Calculations on the reaction B-N + HCl → B-Cl + H-N of one molecule with one B-N bond in non-crystalline sp² BN (for one representative 1.44 Å B–N bond, attacked B coordinated by 3 N, leaving N by 3 B, at 110° and 119° to the breaking bond) with r2SCAN+rVV10 (remark: not checked against measurements; the glass is a bond-switching model) yield an E(pre-reaction complex) − E(empty glass) − E(free molecule) of 0.28 eV.

With r2SCAN ΔSCF on r2SCAN+rVV10 geometries, we obtain for a C atom (in a molecule with no bond to the surface; bonded to 2 H, C and P) of intact adsorbed BuPO3H2 on hydroxylated α-Al2O3(0001), with 15.3 bridging OH per nm² (coverage 0.73 per nm²) (remark: its lab check passed, but had no case like this) an E_B(C 1s) (adsorbate-free surface E_vac = 0, calibrated to one experimental line) of 289.55 eV.

Calculations on the band of the Ga-O stretch of O bonded to Ga and Si (mixed with the antisymmetric Si-O stretch of O bonded to Ga and Si; the higher in wavenumber of 2 such; one mode per cell) at the reacting site after the step O-H* + O-SiMe2(NMe2)* → (O)2SiMe2* + HNMe2 (earlier: SiMe2(NMe2)2 binds at O-H and loses NMe2 as HNMe2) on amorphous InGaZnO4 with a surface OH density of 6.9 nm⁻² (1.2 nm² supercell) with rev-vdW-DF2 (remark: not checked against measurements; one small patch, and a learned potential made the glass; the product may have lower forms) yield an infrared intensity per cell for polarization perpendicular to the surface of 2.6 km/mol.

Calculations on chlorine trapped by the rhodium vacancy in rhodium silicide (RhSi) (space group Pnma, #62) (Cl adjacent to 4 Si and 1 Rh, including the cost of creating the Rh vacancy, relative to gas-phase Cl2 and pure rhodium) with RPBE on rescaled r2SCAN geometries (remark: not checked against measurements) yield a solution energy without ZPE correction of 4.24 eV and an energy of solution corrected for zero-point vibrations using r2SCAN frequencies of 4.27 eV.